Simulation summary

crystal & symmetry & system & theory & near-Fermi-level density of states (DOS, window half-width ≈ 0.4 eV) [states/eV per atom] \\
\hline
trigonal Pt5S2Se3Te5 & P3m1 & Sb_Te (site 4 of 5), 1 in every 15 substituted & r2SCAN+D3(BJ)-ATM & 0.285 \\